Compound	Space group	Case	Theory	Remark	Result
an O vacancy holding one H in amorphous In-Zn oxide (In:Zn = 5:1)	-	Fermi level at the conduction band minimum, against ½O2 and ½H2	hybrid DFT (HSE06)	a learned potential made the glass; not checked against measurements; some of its traps are shallow in r2SCAN, and may ionise in a larger cell	σ of the defect formation energy E^f over all sampled sites for q = -1 0.65 eV
bimolecular gas-phase exchange WF₆ + AlH₃ → WHF₅ + AlH₂F	-	-	transition-state theory with Eckart tunneling on ωB97M-V//ωB97X-D3(BJ)	not checked against measurements; overstated, as the saddle lies below the reactants; the pair may be trapped as a complex	log10 of the per-collision reaction probability at 100 °C in the high-pressure limit -3.8; log10 of the per-collision reaction probability at 200 °C in the high-pressure limit -3.7; log10 of the per-collision reaction probability at 300 °C in the high-pressure limit -3.5; log10 of the per-collision reaction probability at 400 °C in the high-pressure limit -3.5
gas-phase ion-pair formation e⁻ + ZrCl4(NHMe2) → ZrCl4⁻ + HNMe2⁺ + e⁻	-	-	r2SCAN-D4//ωB97X-D3(BJ)	not checked against measurements	0 K thermochemical threshold energy 7.46 eV
amorphous Al2O3 with 7.2 OH per nm², carrying the product of MoF6 → MoF5* + F* (with one of the surface's O pulled off it and onto the Mo in the product's settled form, so that the unit has no bond to the surface)	-	reaction MoOF5* + H2 → MoHF5(OH)*, 1.11 nm² cell	HSE06-D3(BJ)//r2SCAN+rVV10	not checked against measurements; one patch of a glass that a learned potential made; the precursor's own reaction is doubtful; the slab has a lower form	transition-state energy relative to the adsorbed state 2.43 eV; transition-state energy relative to the separated reactants 2.31 eV; adsorbed-product state energy with respect to the isolated reactants 1.18 eV
SiH₄ adsorbed on the (111) face of rhodium with an existing adlayer of 1.3 acac/nm²	-	1.57 nm² cell, acac: acetylacetonate	rev-vdW-DF2	it may split as it lands	max. Si-H bond length (adsorbate) 1.50 Å
Si (Fd-3m) with Pb on 1.56% of the Si sites (7.7×10²⁰ cm⁻³)	-	periodic array of neutral dopants, at the undoped r2SCAN lattice, no spin-orbit coupling	LAK on r2SCAN geometries	the same calculation in HSE06 missed its lab check	calculated change in the gap between the host-like VBM and CBM on doping -0.089 eV
monoclinic zirconia	P2₁/c	H at an interstitial site, charge 0, spin 1/2, about C1 symmetry, nucleus: Zr with 7 O at 2.05 to 2.30 Å, 5.71 Å from the atom with the most spin	PBEsol on HSE06 geometries	this charge is never the stable one	N↑ − N↓ in the atom's Voronoi cell 0.012 electrons
reactant complex of the gas-phase oxidative addition Ru(dmbd)(CO)2 + Si2H6 → Ru(SiH3)2(dmbd)(CO)2	-	singlet; dmbd: 2,3-dimethylbutadiene	PBE0-D3(BJ)//ωB97X-D3(BJ)	not checked against measurements	298 K enthalpy referenced to the isolated reactants -117.0 kJ mol⁻¹
amorphous Ta₂O₅ surface with an OH density of 4.7 nm⁻²	-	reaction SiMe3(NMe2) → SiC5H15N(H)* (in which the surface's O-H bond parts, with what it took from the surface in brackets; SiMe3(NMe2) = (dimethylamino)trimethylsilane), 1.27 nm² cell, gas at 10 Pa	transition-state theory on ωB97M-V//r2SCAN+rVV10	r2SCAN+rVV10 missed its lab check on sticking probabilities; no saddle was found; one patch of a glass that a learned potential made; the product can fall back, so it assumes a further step that takes 1 s; the slab has a lower form	lg(r_net / s⁻¹) per site, competing pathways excluded, T = 150 °C 1.0; lg(r_net / s⁻¹) per site, competing pathways excluded, T = 250 °C -1.9; lg(r_net / s⁻¹) per site, competing pathways excluded, T = 350 °C -3.9; lg(r_net / s⁻¹) per site, competing pathways excluded, T = 450 °C -5.3
the aqueous oxidation of the Si-H bond of SiF3-H by HO2⁻	-	3 further explicit waters, etchant at 1 mol/L, multistep oxidation	ωB97M-V/C-PCM//B3LYP-D4	this method missed its lab check; the change with temperature is unreliable; probably too high, as this functional overestimates saddles with a long O-O bond	log10 of the per-bond transition state theory rate in s⁻¹ at 80 °C in 1 M etchant -0.1
the reactant complex of the gas-phase addition MoO2Br2 + HCHO → Mo(HCOO)(OH)Br2	-	singlet	r2SCAN-D4//ωB97X-D3(BJ)	not checked against measurements	298 K enthalpy referenced to the isolated reactants -30.0 kJ mol⁻¹
bare CoSi2(111), ending in a Si-Co-Si trilayer	-	C atom (bonded to H, O and 2 C) of intact adsorbed AlMe2(OiPr), coverage 0.91 per nm²	r2SCAN on r2SCAN+rVV10 geometries	at best metastable, as a reacted form is lower	ground-state Bader charge of C 0.40 e; final-state Bader charge of C, including the core-hole charge -0.65 e; extra electrons in the adsorbate's Bader volumes with the core hole relative to the ground state (overestimate of charge transfer) 0.43
IrSi(011) (axes b < a < c), Si-terminated, with an atomic Cl adlayer	-	1.57 nm² cell	rev-vdW-DF2	-	φ (coverage 10.2 nm⁻²) 6.00 eV; average Bader charge per adsorbate at a coverage of 10.2 nm⁻² -0.51 e
a-In-Ga-O (cation ratio In:Ga = 1:5)	-	O atom (bonded to 3 Ga; 2.67 Å from the defect) at interstitial H (charge -1; as H on metal; nearest metals Ga at 1.6 Å, Ga at 2.0 Å, Ga at 2.4 Å, In at 3.1 Å and Ga at 3.2 Å)	HSE06 on r2SCAN geometries	such values missed their lab check; a learned potential made the glass; usually not the lowest form at this charge	C_Q(¹⁷O) 6.07 MHz
hydroxylated rutile SnO₂(110) with 4.7 terminal and 4.7 bridging OH groups per nm²	-	reaction O-H* + MoO2Cl2 → O-MoO2Cl* + HCl (first ligand exchange), 1.29 nm² cell	transition-state theory on r2SCAN+rVV10	this method missed its lab check on barriers; sensitive to the slab's thickness	log₁₀ of the rate of crossing the barrier from the gas, per free site, in s⁻¹, at p = 1 Torr and T = 200 °C 4.1; log₁₀ of the rate of crossing the barrier from the gas, per free site, in s⁻¹, at p = 1 Torr and T = 300 °C 3.5; log₁₀ of the rate of crossing the barrier from the gas, per free site, in s⁻¹, at p = 1 Torr and T = 400 °C 3.1; log10 of the rate constant in s⁻¹ from the adsorbed state at 100 °C 4.9; log10 of the rate constant in s⁻¹ from the adsorbed state at 200 °C 6.8; log10 of the rate constant in s⁻¹ from the adsorbed state at 300 °C 8.0
the reaction Mo(EtCp)2* + H* → Mo(EtCp)* + EtCpH* on Mo(110)	-	EtCpH: 1-ethylcyclopentadiene	optB88-vdW//rev-vdW-DF2	the same calculation in rev-vdW-DF2 missed its lab check; the saddle is only one stage's, and another may be higher; DFT didn't follow the whole path	barrier height from the separately adsorbed reactants 1.65 eV
reaction HMe-amd* → Me-amd* + H* on Al/Rh-terminated RhAl(110)	-	HMe-amd: N,N'-dimethylacetamidine, Me-amd: N,N'-dimethylacetamidinate	harmonic transition-state theory on rev-vdW-DF2	this method missed its lab check on barriers	log10 of the forward rate constant in s⁻¹ at 200 °C 11.5; log10 of the forward rate constant in s⁻¹ at 300 °C 12.0; log10 of the forward rate constant in s⁻¹ at 400 °C 12.4; lg(k_rev/s⁻¹) at 300 °C, site-normalised, unit coverages 4.8; log10 of the fraction of gas-phase collisions with the surface that lead to reaction at 300 °C 0.0
a-InGaZnO₄	-	In atom (neighbours O at 2.05, 2.06, 2.16 and 2.25 Å; nearest metal In at 3.15 Å; 2.19 Å from the defect) at an O vacancy (charge +1; the missing O was bonded to 2 In and 1 Zn; nearest metals In at 1.9 Å, In at 2.2 Å, Zn at 2.5 Å, Ga at 3.4 Å and Ga at 3.6 Å)	LAK on r2SCAN geometries	a learned potential made the glass; this form is never the stable one in HSE06	local s spin magnetization inside the PAW sphere 0.033 electrons; atomic p spin population (PAW sphere) 0.037 electrons; on-site d spin population (PAW sphere) 0.006 electrons
Si at the coincidence-site interface joining Mo(001) to TiN(001)	-	one solute atom per 0.79 nm², matched at 8:9 surface cells, rotated by 45°, TiN strained by -0.7% and -0.7%	DFT (PBEsol)	not checked against measurements; an idealized interface, with no sites tried inside the TiN	minimum segregation energy over all sites, relative to a substitutional site in bulk Mo (negative if bound) -1.75 eV
Si₄O₅N₂ (amorphous)	-	one H2O molecule	transition-state theory on r2SCAN+rVV10	not checked against measurements; a learned potential made the glass; for the intact gas, which may also react with the glass; uncertain by an order of magnitude or more; a real film may be far more permeable; in some cells a lower path may be missing, or the top is approximate, as no saddle converged	5-cell median of log₁₀ permeability at 200 °C in the dilute limit, with permeability in mol·m/(m²·s·Pa) -23.5; 5-cell median of log₁₀ permeability at 400 °C in the dilute limit, with permeability in mol·m/(m²·s·Pa) -21.1; 5-cell median of log₁₀ permeability at 900 °C in the dilute limit, with permeability in mol·m/(m²·s·Pa) -18.4
bare (1̄11) surface of monoclinic HfO₂	-	surface Hf atom (bonded to 6 O, and to 2 C of the adsorbate; 1.1 Å below the adsorbate-free surface's top heavy atom) beside intact adsorbed C2H4, coverage 0.76 per nm²	PBEsol ΔSCF on r2SCAN+rVV10 geometries	its lab check passed, but had no case like this; less sure for a transition metal in a compound	Hf 4f7/2 relative binding energy (substrate line set to zero) 0.30 eV
gaseous BrF	-	name: bromine monofluoride	B2GP-PLYP-D3(BJ)//ωB97X-D3(BJ)	not checked against measurements	vertical ionisation energy (VIE) 11.69 eV; adiabatic ionisation energy 11.60 eV; vertical electron affinity 0.92 eV; adiabatic electron affinity 2.36 eV; anion vertical detachment energy 4.17 eV
hydroxylated bixbyite In2O3(111), with 3.4 bridging OH per nm²	-	reaction O-H* + Sn(NMe2)4 → O-Sn(NMe2)3* + HNMe2 (first ligand exchange), 1.78 nm² cell	RPBE//r2SCAN+rVV10	not checked against measurements	adsorption energy of the reactant before it reacts (negative values mean binding) 1.04 eV; reaction energy from separated reactants to separated products -0.07 eV; reaction energy ΔE, separated reactants → adsorbed products (before desorption) 0.58 eV; energy required to desorb the gaseous product -0.64 eV
gaseous Ta(NtBu)(NEt2)3⁻	-	doublet, anion of: (tert-butylimido)tris(diethylamido)tantalum (TBTDET)	ωB97X-D3(BJ)	the ion is at best metastable	zero-point energy 14.741 eV